free-standing HfO2 slab (parent phase: non-polar orthorhombic Pbcn, orientation: (010), cation layers: 5), pristine surface, indexed using lattice parameters 4.9, 5.7 and 5.2 Å; HSE06 on r2SCAN+rVV10 geometries (remark: this method missed its lab check; the k-mesh can miss a band edge); ionisation energy (from the bulk band edge, mean of both faces) 8.54 eV
a free-standing (110) film of 8 cation layers cut from tetragonal (P42/nmc) Hf0.5Zr0.5O2, indexed on a 3.6 × 3.6 × 5.2 Å cell, Hf and Zr in alternate planes, in-plane lattice relaxed, with areas as cut, bare; HSE06 on r2SCAN+rVV10 geometries (remark: not checked against measurements; the k-mesh can miss a band edge); ionisation energy (mean of both faces) 8.37 eV; electron affinity (mean of both faces) 3.24 eV; computed band gap (counting any surface states) 5.13 eV
free-standing (100) slab of monoclinic (P21/c) ZrO2 with 6 cation layers, 2 F in place of one O, substitution density 2 per 28 Å² on each surface; one-shot HSE06 on r2SCAN+rVV10 orbitals and geometries (remark: not checked against measurements; the k-mesh can miss a band edge); ionisation energy (mean of both faces) 8.21 eV; electron affinity (mean of both faces) 2.92 eV; computed band gap (counting any surface states) 5.30 eV
(100)-cut slab of B1-ZnO (Fm-3m) with 8 cationic layers and vacuum on both sides, nothing adsorbed on either face; one-shot HSE06 on r2SCAN+rVV10 orbitals and geometries (remark: this method missed its lab check; the k-mesh can miss a band edge); ionisation energy (from the bulk band edge, mean of both faces) 6.33 eV